First-principles data

At the GGA-PBEsol level, Mg3IrCu2 (P-3m1) shows an electronic DOS in a window of about ±0.4 eV centered on the Fermi energy of 0.317 states/eV per atom.
According to optPBE-vdW, Cu5SbAs2Se8 (P1) (close pair) has an electronic DOS in a window of about ±0.4 eV centered on the Fermi energy of 0.430 states/eV per atom.
According to r²SCAN+SOC, MgCd2Sn2Se5 (Cm) has an electronic DOS in a window of about ±0.4 eV centered on the Fermi energy of 0.047 states/eV per atom.
According to r²SCAN+D3(BJ), Hf2Zr3Se7Te3 (P1) has an electronic DOS in a window of about ±0.4 eV centered on the Fermi energy of 0.147 states/eV per atom.